Simulation summary

Crystal  Method  Result
hexagonal rhenium(0001)/rhombohedral boron(10-11)  r2SCAN+rVV10  shortest interfacial contact distance 2.12 Å
tetragonal lead titanate (210)/tetragonal barium calcium tungstate (110) heterostructure  r2SCAN+rVV10 with HSE06 band edges  hole barrier from the film into the substrate 1.36 eV; electron barrier from the substrate into the film -0.0277 eV